crystal & space group & case & theory & ΔE_RPBE vs. competing-phase mixture [meV per atom] \\
\hline
C8 Sn3 Zr9 & R-3m & compare: mixture & RPBE against the same mixture relaxed again & 91 \\
Lu14 O47 Si14 & Cm & compare: mixture & RPBE against the same mixture relaxed again & 35 \\
BaSc6In7Te14 & R-3 & compare: mixture & RPBE against the same mixture relaxed again & 21 \\
C5 Ti1 W4 & P63/mmc & compare: mixture & RPBE against the same mixture relaxed again & -3 \\